HSE06+rVV10 on r2SCAN+rVV10 geometries predicts that one Mg atom on free-standing monolayer 1H-MoTe2 with one Mo vacancy (where it lands, in a periodic sheet of 62 atoms) (remark: the spin state depends on the k-mesh) has a highest filled level relative to the vacuum (on the atom's side) of -5.22 eV and a lowest empty level relative to the vacuum (on the atom's side) of -4.90 eV. DFT-PBEsol predicts that the band of the Si-N stretch of NH2 bonded to Si (2 modes per cell) at the reacting site after the step N-H* + SiMe3(NMe2) → N-SiMe3* + HNMe2 on Si(100)-(2×1), with one NH2 and one H on each dimer, and every NH2 on the same side of the row (1.2 nm² cell) (remark: not checked against measurements; the product may have lower forms) has an infrared intensity (per cell, field normal to the surface) of 17 km/mol. transition-state theory on r2SCAN+rVV10 predicts that the reaction Al(CH3)3(g) → Al(CH3)2* + CH3* (dissociative adsorption; Al(CH3)2 goes to the As atom and CH3 to the Ga atom) at two bonded surface atoms (bare Ga and bare As) on clean cation-polar (A) GaAs(111)-2×2 surface (surface supercell of 1.66 nm²) (remark: this method missed its lab check on barriers) has a log10 of the rate of crossing the barrier in s⁻¹ (from the gas at 1 Torr, per free site, 400 °C) of 4.1, a log10 of the rate of crossing the barrier in s⁻¹ (from the gas at 1 Torr, per free site, 550 °C) of 3.2, a log10 of the rate of crossing the barrier in s⁻¹ (from the gas at 1 Torr, per free site, 700 °C) of 2.6, a log10 of the rate constant of crossing the barrier in s⁻¹ (from the adsorbed state, 400 °C) of 11.5, a log10 of the rate constant of crossing the barrier in s⁻¹ (from the adsorbed state, 550 °C) of 11.7 and a log10 of the rate constant of crossing the barrier in s⁻¹ (from the adsorbed state, 700 °C) of 11.9. r2SCAN+rVV10 gives an N atom (bonded to N and C) of intact adsorbed benzotriazole on hydroxylated monoclinic ZrO2(-111), with 4.5 bridging OH per nm² (coverage 0.75 per nm²) (remark: at best metastable, as a reacted form is lower; a bond of the surface opens) a bond length N-N of 1.30 Å, a bond length N-C of 1.37 Å and a height above the adsorbate-free surface's top heavy atom of 1.9 Å. DFT-r2SCAN gives H interstitial close to the Si(111)/Si₃N₄ interface (depth of 3.1 Å in amorphous Si₃N₄ from interface 2, 2 Si neighbor(s) in charge state +1, 1 Si neighbor(s) in charge state -1) (remark: one site in one model; a metastable level in HSE06; the H stays a proton, with its electrons on the stack's own atoms; not converged with the cell's size; its depth differs with its charge; the same calculation in HSE06 missed its lab check) a transition level above valence band of Si (0/-1) of 0.62 eV. RPBE//r2SCAN+rVV10 predicts that the etch step (*O)3SiF + HF(g) + HF(g) → (*O)2SiF2 + *OH + HF(g) (HF breaking the Si-O back bond, with a second HF as the proton's relay) on hydroxylated (101) surface of α-cristobalite SiO₂ with 4.9 single silanol groups nm⁻² (cell area 1.63 nm²) (remark: not checked against measurements; a better way to the gas may need less) has a desorption energy of the gaseous product of 0.11 eV. PBEsol ΔSCF on r2SCAN+rVV10 geometries predicts that an F atom (bonded to C; F-C 1.37 Å; one of 3 alike) of intact adsorbed hexafluoroacetylacetone (enol) on clean MgO(100) (coverage 0.71 × 10¹⁴ cm⁻²) (remark: its lab check passed, but had no case like this; at best metastable, as a reacted form is lower; a bond of the surface opens) has a core-level F 1s binding energy (from the vacuum level of the adsorbate-free surface, calibrated to one measured line) of 692.16 eV. r2SCAN+rVV10 gives C₂H₄ on bare beta-Si₃N₄(0001) (molecular adsorption, coverage 0.67 nm⁻²) (remark: the surface is metastable, as it has a lower form) a deformation energy of the surface of 1.24 eV, a deformation energy of the adsorbate of 3.17 eV, an interaction energy of the deformed adsorbate and surface of -7.14 eV, a nonlocal dispersion term of the adsorption energy of -0.23 eV, a zero-point energy change on adsorption of 0.16 eV and a highest harmonic wavenumber of the adsorbate of 3086 cm-1. LAK on r2SCAN geometries gives an In atom (bonded to 5 O; 2.87 Å from the defect) at interstitial H (charge +1; as a hydroxyl; nearest metals Zn at 2.4 Å, Ga at 2.5 Å, In at 2.6 Å, In at 2.8 Å and In at 2.9 Å) in amorphous In-Ga-Zn oxide (In:Ga:Zn = 4:1:1) (remark: such values missed their lab check, which had only other elements; a learned potential made the glass) a quadrupole coupling C_Q of ¹¹⁵In of 104 MHz. LAK ΔSCF on r2SCAN geometries predicts that a Ga atom (neighbours O at 1.81, 1.83, 1.83 and 1.88 Å; nearest metal Ga at 2.99 Å; 2.67 Å from the defect) at interstitial H (charge +1; as a hydroxyl; nearest metals Ga at 2.4 Å, Ga at 2.5 Å, Ga at 2.7 Å, Ga at 2.7 Å and In at 3.5 Å) in amorphous In-Ga oxide (In:Ga = 1:5) (remark: not checked against measurements; a learned potential made the glass; includes a lasting rearrangement of the glass; without the cell's charged background, about 0.2 eV higher per unit of positive charge) has a core-level Ga 2p binding-energy shift (relative to its element's mean in the defect-free film) of -0.17 eV. rev-vdW-DF2 on r2SCAN+rVV10 geometries predicts that the reaction Si-C + H2S → Si-SH + H-C of one molecule with one Si-C bond in hydrogenated amorphous silicon carbide (SiC:H) with 42% H (modelled as Si40C44H60) (mean over 3 typical bonds) (remark: barely checked against measurements; the glass is a bond-switching model; probably about 0.2 eV too low, to judge by coupled cluster on molecules; many such bonds gave no path) has a transition-state energy (relative to the free gas and the empty glass) of 3.03 eV and an activation barrier (from the molecule's lowest state beside the bond) of 2.75 eV. RPBE gives an O dangling bond with three Hf back bonds close to the interface of amorphous HfO₂ on monolayer MoS₂ (1.4 Å into the amorphous HfO2 from interface 2, total charge 0, reaction: O-H + H′2 → O-H′ + HH′) (remark: one path at one site in one model; more than one step, with one saddle converged; not checked against measurements) an energy of the transition state relative to the neutral passivated site alone and H2 in the gas of 1.84 eV. DFT-PBEsol gives Nb2 cluster adsorbed on clean AlN(101̄0) (best structure from the search, no reaction with the substrate) (remark: the same calculation in r2SCAN+rVV10 missed its lab check) a binding energy per atom against isolated adatoms (positive if bound) of 0.71 eV, an energy to detach one atom as an isolated adatom of 1.42 eV and an energy per atom relative to the bulk metal of 2.61 eV. CCSD(T)//ωB97X-D3(BJ) gives gas-phase ligand exchange between TaH₃(CH₃O)₂ and AlH₃ to form TaH₄(CH₃O) and AlH₂(CH₃O) (remark: not checked against measurements) a reaction enthalpy at 298 K of 79.0 kJ/mol. DFT-r2SCAN predicts that interstitially incorporated Si in amorphous Ru₈₀P₂₀ (inserted into the largest voids, then relaxed, average over sites) (remark: not checked against measurements; a learned potential made the glass; some hops end in hardly any well; other atoms move most in some hops) has a solution energy at the easiest hop's saddle (against bulk Si) of 0.24 eV. r2SCAN+rVV10 with HSE06 band edges predicts that a substitutional rhodium impurity at the aluminum site (Rh_Al) in ordered In₀.₇₅Al₀.₂₅As (space group P4̄3m, no. 215) (alloy with an ordered atomic arrangement) (remark: such peaks were too low in GaN) has an emission peak if radiative (hole capture at charge 0) of 0.42 eV.